Computed values

amorphous Si3N4 with 4.3 NH2 and 4.3 NH per nm², reaction Mo(CO)6 → MoC6O6(NH2)* (in which the surface's Si-N bond parts, with what it took from the surface in brackets) at a full inhibitor layer of butanal (bound by butanal → C4H8O*; 0.9 per nm²), 1.16 nm² cell by ωB97M-V//r2SCAN+rVV10 (remark: not checked against measurements; its edge-sharing tetrahedra may be unusually reactive; one patch of a glass that a learned potential made; the slab has a lower form) → adsorbed-product state energy with respect to the isolated reactants -0.32 eV
a-SiO$_2$ with a surface OH coverage of 4.1 per nm², reaction O-[C6H15Si]* + Hf(NMe2)4 → O-Hf(NMe2)3* + [C6H15Si]NMe2 (Hf(NMe2)4 = tetrakis(dimethylamido)hafnium) at a full inhibitor layer of butyl(dimethylamino)dimethylsilane (bound by SiMe2(nBu)(NMe2) + H* → SiC6H15* + C2H7N; 2.1 per nm²), 1.45 nm² supercell by r2SCAN+rVV10 (remark: not checked against measurements; one patch of a glass that a learned potential made; the slab has a lower form) → adsorbed-product state energy with respect to the isolated reactants 0.54 eV
CH$_3$C(C)CH$_2$* → CH$_3$C(C)CH* + H* on Ru(0001) by rev-vdW-DF2 (remark: not checked against measurements) → reaction energy relative to isolated adsorbed species, without coadsorbate interactions -0.24 eV
surface reaction O$_2$(ads) → 2 O(ads) on Rh(111) with 1.9 preadsorbed EtCp ligands per nm², surface cell area 1.57 nm² by rev-vdW-DF2 (remark: not checked against measurements) → reaction energy relative to isolated adsorbed species, without coadsorbate interactions -2.36 eV
the reaction Al(CH3)2* + WOCl4* → Al(CH3)2Cl* + WOCl3* on W(110) by rev-vdW-DF2 (remark: this method puts whole depositions too far uphill) → reaction energy relative to isolated adsorbed species, without coadsorbate interactions -0.88 eV
bare Co(0001), reaction TiCl4 → TiCl3* + Cl*, 0.84 nm² cell by optB88-vdW//r2SCAN+rVV10 (remark: not checked against measurements) → adsorbed-product state energy with respect to the isolated reactants -2.34 eV
step in which adsorbed MoOF$_4$ and adsorbed H react to give adsorbed MoOF$_3$ and adsorbed HF on Mo(110) by r2SCAN+rVV10//rev-vdW-DF2 (remark: this method puts whole depositions too far uphill) → reaction energy relative to isolated adsorbed species, without coadsorbate interactions 1.31 eV
reaction IrF* → Ir* + F* on Ir(211) precovered with 7.3 CO per nm², surface cell area 1.09 nm² by rev-vdW-DF2 (remark: this method puts whole depositions too far uphill; the layer rearranges into a higher form than its reference, and a lower one may exist; the layer rearranges into a lower form than its reference; the layer has a lower arrangement that the search missed) → reaction energy relative to isolated adsorbed species, without coadsorbate interactions 0.63 eV
SiBCN glass (H atomic fraction 8%, model stoichiometry Si$_{28}$B$_{24}$N$_{54}$C$_8$H$_{10}$), reaction Si-N + H2O → Si-OH + H-N of one molecule with one Si-N bond, mean from a sample of 3 typical bonds by PBE0-D3(BJ) on r2SCAN+rVV10 geometries (remark: the same calculation in r2SCAN+rVV10 missed its lab check on reaction energies; the glass is a bond-switching model; this glass's gap and easiest reactions may be those of defects; many such bonds gave no path; at some sites the attacked bond doesn't fully break) → net reaction energy E$_{rxn}$ (reference: molecule in vacuum and empty glass matrix, negative values favorable) 0.73 eV
C6* chain cleavage to CCCC* and C2* over Co/Si-terminated CoSi(100), chain-C6: a chain of bare carbon atoms by rev-vdW-DF2 (remark: not checked against measurements) → reaction energy relative to isolated adsorbed species, without coadsorbate interactions 0.56 eV
reaction Ru(CH3C(O)CC(CH3)O)* → Ru* + CH3C(O)CC(CH3)O* on Ru/Si-terminated CsCl-type RuSi(110) by optB88-vdW//rev-vdW-DF2 (remark: this method puts whole depositions too far uphill) → reaction energy relative to isolated adsorbed species, without coadsorbate interactions 0.28 eV
cyclo[C(CHCH$_3$)CHCHCHCH](ads) → cyclo[C(CCH$_3$)CHCHCHCH](ads) + H(ads) over Si-terminated CoSi$_2$ (111) by RPBE//rev-vdW-DF2 (remark: not checked against measurements) → reaction energy relative to isolated adsorbed species, without coadsorbate interactions 0.46 eV
surface reaction HCl* + O* → OH* + Cl* on the Si-terminated TaSi$_2$(10-12) surface by rev-vdW-DF2 (remark: not checked against measurements; the surface itself rearranges) → reaction energy relative to isolated adsorbed species, without coadsorbate interactions -0.73 eV
elementary step Al(CH$_3$CH(CH$_2$)CH$_3$)3Cl* → Al(CH$_3$CH(CH$_2$)CH$_3$)3* + Cl* over the Al–Ir-terminated (110) surface of IrAl by rev-vdW-DF2 (remark: this method puts whole depositions too far uphill; a bond is so stretched that an adsorbate may be little more than its pieces) → reaction energy relative to isolated adsorbed species, without coadsorbate interactions -0.20 eV
reaction Zn(Me-amd)* → Zn* + Me-amd* on Ni(111), Me-amd: N,N'-dimethylacetamidinate by rev-vdW-DF2 (remark: this method puts whole depositions too far uphill) → reaction energy relative to isolated adsorbed species, without coadsorbate interactions -0.40 eV
otherwise H-covered Ge(001)-2×1, reaction Cl* + H* → HCl(g) (recombinative desorption) at the two atoms of one dimer (Ge-Cl and Si-H), 2.56 nm² cell by rev-vdW-DF2//r2SCAN+rVV10 (remark: not checked against measurements) → net reaction energy to the desorbed, separated products 2.09 eV, reaction energy with products still adsorbed 1.99 eV, E$_{des}$ (product) 0.10 eV
reaction CHCHCH(a) → CHCHC(a) + H(a) on δ-Ni$_2$Si(100), Ni termination, b < a < c axis convention by r2SCAN+rVV10//rev-vdW-DF2 (remark: not checked against measurements) → reaction energy relative to isolated adsorbed species, without coadsorbate interactions 0.17 eV
Si(110) surface with each topmost Si atom bonded to one H atom, etch step (*Si)(*SiH)2SiF + F2(g) → (*SiH)2SiF2 + *SiF (F2 breaking the Si-Si back bond), 1.25 nm² surface cell by rev-vdW-DF2//r2SCAN+rVV10 (remark: not checked against measurements) → product energy relative to the separated reactants -7.20 eV
the reaction SiHBr2* → SiHBr* + Br* on Si-terminated tetragonal MoSi2(112) by RPBE//rev-vdW-DF2 (remark: not checked against measurements) → reaction energy relative to isolated adsorbed species, without coadsorbate interactions -0.34 eV
decomposition of surface-bound RuH(PF$_3$)$_3$ to surface-bound RuH(PF$_3$)$_2$ and PF$_3$ on aluminum-terminated RuAl(100) by rev-vdW-DF2 (remark: this method puts whole depositions too far uphill; an adsorbate has partly split) → reaction energy relative to isolated adsorbed species, without coadsorbate interactions -1.02 eV
*CH$_3$C(CH)NCHCHN → *CH$_3$C(C)NCHCHN + *H on the Al/Ni-terminated NiAl(110) facet by r2SCAN+rVV10//rev-vdW-DF2 (remark: not checked against measurements) → reaction energy relative to isolated adsorbed species, without coadsorbate interactions 0.10 eV
*AlBrCl2 → *AlCl2 + *Br on the Al/Sc-terminated Al3Sc(111) facet by optB88-vdW//rev-vdW-DF2 (remark: this method puts whole depositions too far uphill) → reaction energy relative to isolated adsorbed species, without coadsorbate interactions -0.18 eV